Calculated properties

## CoPtAl2 (P4/mmm), (110) surface, 6.4 Å film
r²SCAN results
remark: doubtful
vacuum work function: 4.91 eV

## IrCoGeSi (P21), (001) surface, 4.7 Å film
GGA-PBEsol results
vacuum work function: 4.83 eV

## (100) GaSb surface (I-4m2), 16.6 Å film
RPBE+D3 results
vacuum work function: 4.02 eV
experiment: GaSb (F-43m): work function = 4 eV (single crystal, (100) face, p-type)

## (010) PtPdGeSi surface (P2_1/m), 5.4 Å film
GGA-PBE results
vacuum work function: 4.63 eV

## (100) FeB-type TiSi surface, 16.3 Å film
GGA-PBE results
vacuum work function: 2.94 eV

## (001) MnP-type PdSi surface (Pnma), 9.2 Å film
GGA-PBEsol results
vacuum work function: 4.74 eV

## Fe2SSe (P21/m), sheet, 3 layers
LDA results
remark: doubtful
vacuum work function: 4.87 eV

## (100) Ni2Si surface (Pnma), 7.4 Å film
GGA-PBEsol results
vacuum work function: 4.76 eV
experiment: Ni2Si (Pnma): work function = 4.79 eV (polycrystal)